Simulation summary

formula, symmetry, theory, remark, single-crystal elastic constant C11 [GPa], single-crystal elastic constant C12 [GPa], single-crystal elastic constant C13 [GPa], single-crystal elastic constant C33 [GPa], single-crystal elastic constant C44 [GPa]
Ga2O2Se, #139, MACE-MPA-0 (machine-learned potential), doubtful: the cell is unstable against strain in DFT, 185.4, 143.5, -3.67, 96.24, -40.61